Calculated properties

## LiRh (P-6m2), neutral point defect V_{Li}, 36-atom cell
DFT (PBEsol) results
remark: doubtful
density of states within about 0.4 eV of the Fermi energy: 0.712 states/eV per atom

## PtBi2 (I4/mmm)
DFT (PBEsol) results
density of states within about 0.4 eV of the Fermi energy: 0.392 states/eV per atom

## ZrRe2 (P63/mmc), neutral Re vacancy (site 1 of 2), 36-atom cell
r2SCAN meta-GGA results
remark: doubtful: the average over energy may be far from the value at the Fermi level itself, and can even change the other way
density of states within about 0.4 eV of the Fermi energy: 0.809 states/eV per atom

## TaNb2CN2 (C2), point defect P_{C}, under +2.4% of biaxial strain in the (100) plane (on the ordered crystal's own axes), 1 in 4
revTPSS results
density of states within about 0.4 eV of the Fermi energy: 0.372 states/eV per atom

## CoPtSi2 (Pmn21), point defect Ag_{Pt}, 1 in 8
DFT (PBEsol) results
density of states within about 0.4 eV of the Fermi energy: 0.272 states/eV per atom

## W2AlSi3 (P4mm), Sn substituting for Si (next to 4 Al, 1 Si and 5 W), 1 in 12
optB88-vdW results
density of states within about 0.4 eV of the Fermi energy: 0.342 states/eV per atom

## B2 AlRh (Pm-3m), point defect Mo_{Al}, 25% Mo
WC results
density of states within about 0.4 eV of the Fermi energy: 0.872 states/eV per atom
spin polarization near the Fermi level: 29.22 %
total spin magnetic moment of the cell: 1.734 μ_B
maximum site-projected spin moment: 1.185 μ_B

## Zr4GeSb7 (Pm), neutral Sb vacancy (site 7 of 7), 24-atom cell
r2SCAN meta-GGA results
density of states within about 0.4 eV of the Fermi energy: 0.350 states/eV per atom

## CrNbO4 (I-4m2), point defect N_{O} (next to 1 Cr and 2 Nb), 5% N
DFT (PBEsol) results
density of states within about 0.4 eV of the Fermi energy: 0.293 states/eV per atom
spin polarization near the Fermi level: 95.14 %
total spin magnetic moment of the cell: 13.99 μ_B
maximum site-projected spin moment: 2.605 μ_B

## InAuSb2 (P3m1)
r2SCAN meta-GGA results
density of states within about 0.4 eV of the Fermi energy: 0.555 states/eV per atom

## Mo3CrN4 (P-6m2), point defect Mn_{Cr}, 1 in 4
DFT (PBE) results
density of states within about 0.4 eV of the Fermi energy: 0.529 states/eV per atom
spin polarization near the Fermi level: 14.26 %
maximum site-projected spin moment: 2.470 μ_B

## NbWSe4 (P-6m2)
r2SCAN meta-GGA results
density of states within about 0.4 eV of the Fermi energy: 0.377 states/eV per atom